Computed values

Crystal; Space group; Method; Result
SnCuNb; Pnma; DFT (r2SCAN); mean imaginary dielectric constant ε₂ due to interband transitions at wavelengths of 800 to 2500 nm 36
Rb2Cd2Be3F12; P213; r²SCAN+SOC; "spin-splitting energy ΔE (VB) 2 meV; spin splitting of the conduction band 0.00 meV"
Pd8CrMo2; C2/m; DFT (r2SCAN); "mean Bader basin volume V_Bader of Mo 13.6 Å³; mean Bader basin volume V_Bader of Cr 10.9 Å³; mean Bader basin volume V_Bader of Pd 15.7 Å³"
InZn2PN4; Pmn21; r²SCAN shifted to the HSE06 gap; "long-wavelength limit of the optical refractive index n_∞ 2.22; ε_inf 4.94; n at 589 nm 2.29; static electronic birefringence 0.043; birefringence (λ = 589 nm) 0.053; reciprocal dispersive power 24"